DFT results

When ordered In0.6Al0.4P (I-4m2, no. 119) is calculated with rev-vdW-DF2, the hole mass (harmonic mean over directions) is 0.226 m_e. When Mg2NbCu3 (P4/mmm, no. 123) is calculated with MACE-MPA-0 (machine-learned potential), the formation energy is -0.01 eV per atom. We ran rev-vdW-DF2+U on CuMg2As2O8 (P-1, no. 2) and found that its net magnetic moment is 0.08 μB per atom. We ran PBEsol on TaRh (P2_1/m, no. 11) and found that its formation energy is -0.47 eV per atom.